Formula  Symmetry  System  experiment  Functional  Remark  Result
L10 AuCu(110) surface  P4/mmm  8.0 Å film  -  PBEsol  -  mean NN distance 2.637 Å; film thickness (nucleus to nucleus) 6.046 Å; shortest interatomic distance 2.622 Å
tetragonal Li6MgCl8  I4/mmm  substitutional cobalt impurity at the lithium site, 1 in 12  -  revPBE  -  total spin moment per cell 2 Bohr magnetons; largest local magnetic moment (spin contribution) 1.846 Bohr magnetons
low quartz (SiO2)  -  -  a = 4.914, c = 5.405 Å (α-quartz), density 2.65 g/cm³ (β-quartz (low-temperature form, trigonal), 293 K)  PBEsol  -  lattice parameter a 4.951 Å; lattice constant c 5.452 Å; D_calc 2.586 g/cc; mean NN distance 1.630 Å; shortest interatomic distance 1.630 Å
corundum-type In2O3(0001) surface  R-3c  12.1 Å film  -  LDA  -  surface energy 1.47 J/m2
4H-GaSe  -  two-dimensional structure, 1 layer  GaSe (phase not stated): electron affinity 3.35 eV  PBE0@PBE  -  electron affinity (EA) 3.13 eV
Na3AsS4  P-421c  -  -  PBE+D3  -  heat of formation -0.93 eV atom⁻¹
LaPd2As2  I4/mmm  (100) surface, 6.5 Å film  -  r²SCAN  -  vacuum work function 3.92 eV
trigonal In2CO  P3m1  substitutional chlorine impurity at the oxygen site, 1 in 9  -  MACE-MPA-0 (machine-learned potential)  -  energy of substitution 1.84 eV
rhombohedral InAlO3  R3c  -  -  RPBE+D3  -  heat of formation -2.15 eV atom⁻¹
monoclinic ordered Mg0.5Zn0.5O  Cm  neutral magnesium vacancy (site 1 of 3), 24-atom cell  -  PBEsol  -  total spin moment per cell 2 Bohr magnetons; largest local magnetic moment (spin contribution) 0.343 Bohr magnetons
rock-salt ZrC(001) surface  -  7.1 Å film  ZrC (Fm-3m): mean surface energy 0.9 J/m²  LDA  doubtful: it includes the strain energy of another functional's geometry  surface energy 2.06 J/m2
alpha-PbF2  Pnma  (001) surface, 7.6 Å film  -  HSE06@PBE  -  ionization energy 7.43 eV